First-principles data

* CoBaGe [#129]: DFT-HSE06 calculated band-gap energy 0.00 eV
* Au4Sr2Ba2As3P [#5]: DFT-HSE06 calculated band-gap energy 0.00 eV
* Mo4W2Nb3 [#164], (10-10) face, 3.9 Å film: DFT-HSE06 calculated band-gap energy 0.00 eV
* hafnium digermanide (HfGe2) [#180], (0001) face, 7.0 Å film: DFT-HSE06 calculated band-gap energy 0.00 eV; vs experiment: bulk HfGe2 (Cmcm): band gap = 0 eV (a metal, no gap)